Compound & Space group & System & Theory & Result \\
\hline
orthorhombic Ti$_2$NbCo$_4$Ge$_4$ & Immm & +0.75% biaxial strain in the (010) plane & BEEF-vdW & electronic density of states near the Fermi level (within about 0.4 eV) 0.773 states/eV per atom \\
trigonal Sn$_2$TiS$_6$ & P$\bar{3}$1m & - & HSE06 & calculated minimum vertical band gap 1.193 eV \\